compound & theory & remark & thermodynamic threshold energy at 0 K [eV] \\
\hline
gas-phase ion-pair formation e⁻ + Mo(NMe2) → Mo⁺ + NMe2⁻ + e⁻ & B2GP-PLYP-D3(BJ)//ωB97X-D3(BJ) & not checked against measurements & 8.84 \\